| Crystal | System | Method | Remark | Result |
|---|---|---|---|---|
| clean ruthenium (0001) surface | reaction NMe2* → NMe* + CH3* (ligand's decomposition on a metal; following HNMe2 → NMe2* + H), 1.01 nm² cell | r2SCAN+rVV10 | - | Bader charge of the reacting N atom at the transition state -0.94 e; Bader charge of the reacting C atom at the transition state -0.09 e |
| the gas-phase reaction MoOCl4 → MoCl4 + O | - | ωB97M(2)//PBE0-D3(BJ) | not checked against measurements | reaction enthalpy at 298 K 483.5 kJ/mol |
| low-density a-InGaZnO₄ (ρ = 5.53 g/cm³) | In atom (bonded to 5 O; 2.71 Å from the defect) at an O vacancy holding one H (charge -1; as H on metal; the missing O was bonded to 3 In and 1 Ga; nearest metals Ga at 1.9 Å, In at 2.6 Å, In at 2.7 Å, In at 3.1 Å and Ga at 3.2 Å) | r²SCAN | such values missed their lab check, which had only other elements; a learned potential made the glass; metals trap two of the electrons, and in HSE06 such forms are almost never as stable as charge +1; includes a lasting rearrangement of the glass | quadrupole coupling C_Q of ¹¹⁵In -263 MHz; field-gradient asymmetry η 0.33 |
| reaction BC* → B* + C* on Si-terminated C54-TiSi2(111) | - | r2SCAN+rVV10//rev-vdW-DF2 | the same calculation in rev-vdW-DF2 missed its lab check; the saddle has no imaginary mode on a rigid slab; the surface itself rearranges | activation barrier from the adsorbed reactant 1.61 eV |
| Mo(110)-(2×1)-O (θ = 1/2, 3-fold hollow sites) | surface O atom (bonded to 3 Mo, and to Ti of the adsorbate; 0.1 Å above the adsorbate-free surface's top heavy atom) beside reacted TiCl4 (split into Cl2Ti (on Mo and O) and 2 × Cl (on Mo)), coverage 0.89 per nm² | r2SCAN ΔSCF on r2SCAN+rVV10 geometries | its lab check passed, but had no case like this; other products may be lower | core-level O 1s binding energy (from the Fermi level, calibrated to one measured line) 531.00 eV |
| silicon dangling bond back-bonded to three oxygen atoms near the interface of SiO₂ with Si₀.₇₅Ge₀.₂₅(001) coherently strained to Si | 3.6 Å into the amorphous SiO2 from interface 2, total charge 0, reaction: Si-H → bare Si + H on a nearby anion | HSE06 + transition-state theory with a kT/h prefactor | one path at one site in one model; this method missed its lab check | log10 of the zero-point-corrected forward rate per second (at 125 °C) -33.5; log10 of the zero-point-corrected forward rate per second (at 400 °C) -14.3; log10 of the zero-point-corrected reverse rate per second (at 125 °C) -1.6; log10 of the zero-point-corrected reverse rate per second (at 400 °C) 4.6 |
| amorphous oxide with a metal composition of In:Ga:Zn = 2:1:3 | O atom (bonded to 3 In; to 4 In without the defect; 3.48 Å from the defect) at interstitial H (charge +1; as a hydroxyl; nearest metals Zn at 2.4 Å, Zn at 2.4 Å, In at 2.7 Å, In at 2.8 Å and In at 2.8 Å) | HSE06 on r2SCAN geometries | such values missed their lab check; a learned potential made the glass | quadrupole coupling C_Q of ¹⁷O 4.40 MHz |
| methyl-functionalized amorphous SiO₂ (model of SiOCH) with 2.8 Si-CH₃/nm² and 1.4 OH/nm² | reaction C-H* + RuO4 → C-(RuO4·H)* at a full inhibitor layer of acetic acid (bound by AcOH + OH* → C2H3O2* + H2O; 0.7 per nm²), 1.45 nm² cell | rev-vdW-DF2//r2SCAN+rVV10 | not checked against measurements; one patch of a glass that a learned potential made; the slab may have a lower form | transition-state energy (relative to the separated reactants) 0.80 eV; activation barrier (from the adsorbed state) 1.26 eV; shift of the transition-state energy by the inhibitor (inhibited less uninhibited surface, each at its best site) -0.03 eV; reaction energy (from the separated reactants to the adsorbed products) -0.65 eV |
| HCl on clean Cu(110) | coverage 0.93 per nm², reacted: split into Cl (on Cu) and H (on Cu), 1 Cl-H bond opened | r2SCAN+rVV10 | this method missed its lab check; other products may be lower | reactive adsorption energy from the gas (negative if exothermic) -1.94 eV |
| atomic boron overlayer on the rhodium (211) surface | 1.07 nm² cell | r2SCAN+rVV10//rev-vdW-DF2 | the surface itself rearranges; lies above a mixture of thinner and denser layers in rev-vdW-DF2; the slab's lower magnetic state isn't used | mean formation energy per adsorbate (5.6 per nm², against BH3(g) and H2(g)) -2.08 eV; mean formation energy per adsorbate (11.2 per nm², against BH3(g) and H2(g)) -1.89 eV |
| MnCp2 adsorbed on hydroxylated α-Al2O3(0001), with 15.3 bridging OH per nm² | coverage 0.73 per nm², intact | r2SCAN+rVV10 | not checked against measurements | adsorption energy (negative if bound) -0.74 eV |
| freestanding (100)-oriented HfO₂ thin film 6 cation layers thick, cut from the ferroelectric orthorhombic Pca2_1 phase | polar axis c, 1×2 cell, bare, doped with 2 Gd for Hf and 1 O vacancy per 51 Å² cell, dopants in the outermost cation layer | PBEsol on r2SCAN+rVV10 geometries | not checked against measurements; the doped film is only metastable | solution energy (taking up bixbyite Gd2O3 and giving off monoclinic HfO2) -0.014 eV per Gd; change on doping in the vacuum-level step (face near the dopants minus far face) -0.96 eV |
| H_i defect in amorphous In-Zn oxide, cation ratio In:Zn = 2:1 | 168-atom sample no. 2 | r²SCAN | a learned potential made the glass; not checked against measurements; the RPA puts such levels lower in energy | transition level below conduction band (+1/-1, between each charge's most stable site, counting only the hydride at -1) -1.41 eV |
| isolated slab with 6 metal-atom layers built from bulk P42/nmc ZrO₂ in the (001) orientation | indexed on a 3.6 × 3.6 × 5.2 Å cell, with 2 H2O taken up on each face per 26 Å² cell | r2SCAN+rVV10 | not checked against measurements; the film left that phase as it relaxed, and what it became depends on the search | mean bond length in cation layer 1 (counted from the surface, mean of both faces) 2.131 Å; mean bond length in cation layer 2 (counted from the surface, mean of both faces) 2.123 Å; mean bond length in cation layer 3 (counted from the surface, mean of both faces) 2.125 Å |
| m-hafnia | defect pair of H in an interstitial position and F substituting for O (Hᵢ–F_O), on the O site with 4 Hf neighbours at a mean 2.20 Å, net spin 1 μB at charge -1 and 0 μB at charge -2, in a metastable form at charge -1 | HSE | it has rearranged away from the named sites; one charge is never the lowest (negative U); the host also self-traps holes; such energies were too low in their lab check | vertical emission energy if radiative (hole capture at charge -2) 4.28 eV |
| HCHO adsorbed on Ir(111), with a quarter layer of O in fcc hollows (2×2) | coverage 0.98 per nm², intact | RPBE | at best metastable, as a reacted form is lower in r2SCAN+rVV10 | shortest bond from adsorbate C to surface Ir 2.11 Å |